Simulation summary

[r2SCAN+rVV10 with PBEsol's Born charges and ε∞] Ba-substituted perovskite SrTiO₃ (4 Ba on Sr sites per 8 formula units), one quasi-random cell, (110) film at -2% biaxial strain, space group Ama2, pseudocubic axes a ≤ b, single domain at 0 K and fixed strain (remark: this method missed its lab check; for one orientation of the dopants; seems to include a switch that may be irreversible; the cell is polar, so this may be a frozen ferroelectric's response; r2SCAN+rVV10 missed a lab check of how strain shifts anatase's soft mode; omits the quantum motion that keeps real SrTiO3 non-polar): polarization induced by 1 MV/cm (normal to the film, in the softer sense) = 57.44 μC/cm², energy density stored at 1 MV/cm (normal to the film, in the softer sense) = 2.54 J/cm³